{"compound": "(201) Ba3PdAs2 surface", "space_group": "Pnma, no. 62", "method": "r²SCAN+rVV10", "remark": "may be polar", "surface energy [J m-2]": 0.70}
{"compound": "CaSiP2", "space_group": "P41212", "system": "(001) surface", "method": "r2SCAN", "surface energy [J m-2]": 0.75}